HSE06 hybrid DFT gives a boron–vacancy defect pair (B_Ge–V_Ge) in Ge (μ_tot(q = 0) = 1 μB, μ_tot(q = -1) = 0 μB) (remark: the spin is unsure; the pair isn't bound at some charges; from an extrapolated curve; such barriers missed their lab check, and real ones can be far lower) a height of the crossing point above the initial-state minimum in the configuration coordinate diagram, hole capture at q = -1 of 0.01 eV.

r2SCAN meta-GGA gives a carbon–hafnium defect pair (C_Si–Hf_Si) in beta-Si3N4 (μ_tot(q = 0) = 0 μB, μ_tot(q = -1) = 1 μB) (remark: such barriers missed their lab check, and real ones can be far lower) a classical thermal barrier for electron capture from the 1D configuration-coordinate model, starting charge state 0 of 1.17 eV, an activation barrier for capture of an electron at charge 0, Marcus model of 0.47 eV, a height of the crossing point above the initial-state minimum in the configuration coordinate diagram, hole capture at q = -1 of 0.68 eV and a Marcus barrier for valence-band hole capture by the -1 charge state of 1.08 eV.

r2SCAN meta-GGA predicts that Re on Al's site in wurtzite AlN (P63mc) (net spin 1 μB at charge +1 and 0 μB at charge 0) (remark: from an extrapolated curve; such barriers missed their lab check, and real ones can be far lower) has a height of the crossing point above the initial-state minimum in the configuration coordinate diagram, hole capture at q = 0 of 1.47 eV.

HISS gives Ni on Hf's site in HfSiO4 (I41/amd) (net spin 3 μB at charge -1 and 2 μB at charge -2) (remark: a real capture probably passes through an excited state; such barriers missed their lab check, and real ones can be far lower) a height of the crossing point above the initial-state minimum in the configuration coordinate diagram, hole capture at q = -2 of 0.25 eV and a Marcus barrier for valence-band hole capture by the -2 charge state of 0.22 eV.

HSE06 hybrid DFT gives silicon on the carbon site in 3C-SiC (F-43m) (μ_tot(q = +1) = 1 μB, μ_tot(q = 0) = 0 μB) (remark: the carrier changes its orbital on the way; from an extrapolated curve; such barriers missed their lab check, and real ones can be far lower) a height of the crossing point above the initial-state minimum in the configuration coordinate diagram, hole capture at q = 0 of 0.00 eV.

HSE06 hybrid DFT gives substitutional lithium in diamond (C) (μ_tot(q = -2) = 1 μB, μ_tot(q = -3) = 0 μB) (remark: an unsure charge correction; such barriers missed their lab check, and real ones can be far lower) a classical thermal barrier for electron capture from the 1D configuration-coordinate model, starting charge state -2 of 0.40 eV and an activation barrier for capture of an electron at charge -2, Marcus model of 0.65 eV.

HSE06 hybrid DFT predicts that a titanium atom occupying an yttrium lattice site in cubic Y2O3 (Ia-3) (on Y bonded to 6 O at 2.28 Å on average, magnetization 1 μB per cell at charge +2 and 0 μB per cell at charge +1, not the lowest-energy form at charge +1) (remark: the host also self-traps holes; such barriers missed their lab check, and real ones can be far lower) has a height of the crossing point above the initial-state minimum in the configuration coordinate diagram, hole capture at q = +1 of 0.17 eV.

HISS predicts that a chlorine atom occupying a tellurium lattice site in ZnTe (μ_tot(q = 0) = 1 μB, μ_tot(q = -1) = 0 μB) (remark: one charge is never the lowest (negative U); one vibration describes it poorly; such barriers missed their lab check, and real ones can be far lower) has a classical thermal barrier for electron capture from the 1D configuration-coordinate model, starting charge state 0 of 0.23 eV and a height of the crossing point above the initial-state minimum in the configuration coordinate diagram, hole capture at q = -1 of 1.22 eV.